Computed values

Compound & Space group & Case & Theory & Remark & Result \\
\hline
ordered Hg0.75Mg0.25Te & R3m, No. 160 & - & LDA & - & G_VRH 13.03 GPa; Young's modulus (Voigt–Reuss–Hill average) 35.93 GPa; C11 72.67 GPa; C12 41.69 GPa; C13 36.14 GPa; C33 71.72 GPa \\
Cu4CdHgCl8 & Amm2 & - & PET-OMat-S (machine-learned potential) & - & G_VRH 6.42 GPa; Young's modulus (Voigt–Reuss–Hill average) 16.98 GPa; Poisson's ratio from the Hill-averaged bulk and shear moduli 0.323; longitudinal sound velocity vl (polycrystalline) 2.457 km/s; aggregate shear-wave velocity VS 1.257 km/s; Debye characteristic temperature from elastic data 143.7 K \\
CuTiSc & P-62m, No. 189 & - & PET-OMat-S (machine-learned potential) & - & G_VRH 33.70 GPa; Young's modulus (Voigt–Reuss–Hill average) 90.10 GPa; C11 125.7 GPa; C12 86.24 GPa; C13 65.43 GPa; C33 142.2 GPa \\
WLi3O3H3 & R3, No. 146 & - & MACE-MPA-0 (machine-learned potential) & - & G_VRH 20.65 GPa; Young's modulus (Voigt–Reuss–Hill average) 54.61 GPa; C11 108.2 GPa; C12 38.78 GPa; C13 24.13 GPa; C33 79.37 GPa \\
Zr4Si2CN & P-3m1, No. 164 & with the lattice vectors of Ti4Si2CN & MACE-MPA-0 (machine-learned potential) & - & G_VRH 106.0 GPa; Young's modulus (Voigt–Reuss–Hill average) 292.6 GPa; C11 463.4 GPa; C12 342.5 GPa; C13 376.4 GPa; C33 578.5 GPa \\
ordered Sn0.5Ge0.5O2 & I41/amd, No. 141 & - & rigid-ion Morse (force field) & - & G_VRH 58.93 GPa; Young's modulus (Voigt–Reuss–Hill average) 160.8 GPa; C11 293.8 GPa; C12 214.1 GPa; C13 124.3 GPa; C33 281.3 GPa \\
PtLi3NaO4 & P1, No. 1 & - & MACE-MPA-0 (machine-learned potential) & - & G_VRH 23.76 GPa; Young's modulus (Voigt–Reuss–Hill average) 59.26 GPa; maximum phonon frequency at Γ (simulation cell) 622.8 cm⁻¹; energy relative to the Cm ordering with 58% unlike pairs 96.57 meV atom⁻¹; Poisson's ratio from the Hill-averaged bulk and shear moduli 0.247; longitudinal sound velocity vl (polycrystalline) 3.885 km/s \\
RhCo7 & Imm2, No. 44 & - & MACE-MPA-0 (machine-learned potential) & - & G_VRH 95.35 GPa; Young's modulus (Voigt–Reuss–Hill average) 247.4 GPa; Poisson's ratio from the Hill-averaged bulk and shear moduli 0.297; longitudinal sound velocity vl (polycrystalline) 5.946 km/s; aggregate shear-wave velocity VS 3.193 km/s; Debye characteristic temperature from elastic data 471.1 K \\
NbVO5 & P4/nmm & - & PET-MAD-S 1.6 (machine-learned potential) & - & G_VRH 44.71 GPa; Young's modulus (Voigt–Reuss–Hill average) 112.0 GPa; C11 226.5 GPa; C12 47.85 GPa; C13 47.86 GPa; C33 63.72 GPa \\
ordered Mg0.2Cd0.4Hg0.4S & R3m, No. 160 & - & PET-OMat-S+D3(BJ) (machine-learned potential) & - & G_VRH 15.77 GPa; Young's modulus (Voigt–Reuss–Hill average) 43.30 GPa; C11 83.84 GPa; C12 46.12 GPa; C13 40.76 GPa; C33 88.17 GPa \\
ordered Mg0.5Zn0.5Se & P-6m2, No. 187 & - & r²SCAN & - & G_VRH 19.44 GPa; Young's modulus (Voigt–Reuss–Hill average) 52.29 GPa; C11 91.25 GPa; C12 65.64 GPa; C13 36.21 GPa \\
Cd6SSe2Te3 & Pm, No. 6 & - & PET-OMAD-S (machine-learned potential) & - & G_VRH 14.14 GPa; Young's modulus (Voigt–Reuss–Hill average) 38.46 GPa; Poisson's ratio from the Hill-averaged bulk and shear moduli 0.360; longitudinal sound velocity vl (polycrystalline) 3.373 km/s; aggregate shear-wave velocity VS 1.578 km/s; Debye characteristic temperature from elastic data 169.5 K \\
MoTi2Zr & P4/mmm, No. 123 & - & EAM (force field) & doubtful: it relaxed to a cell whose proportions differ from the given one's by over 8% & G_VRH 52.45 GPa; Young's modulus (Voigt–Reuss–Hill average) 140.5 GPa; C11 173.0 GPa; C12 133.6 GPa; C13 128.0 GPa; C33 190.4 GPa \\
W2BaO6 & P-31m, No. 162 & - & PET-OMAD-S (machine-learned potential) & - & G_VRH 22.29 GPa; Young's modulus (Voigt–Reuss–Hill average) 61.29 GPa; C11 158.0 GPa; C12 94.69 GPa; C13 65.37 GPa; C33 70.35 GPa \\
BiTiSr2S6 & R-3, No. 148 & - & MACE-MPA-0 (machine-learned potential) & - & G_VRH 10.61 GPa; Young's modulus (Voigt–Reuss–Hill average) 29.87 GPa; C11 90.29 GPa; C12 61.09 GPa; C13 38.98 GPa; C33 56.50 GPa \\
HfCdO3 & R-3, No. 148 & - & r²SCAN & - & G_VRH 52.05 GPa; Young's modulus (Voigt–Reuss–Hill average) 140.8 GPa; C11 290.9 GPa; C12 159.9 GPa; C13 100.6 GPa \\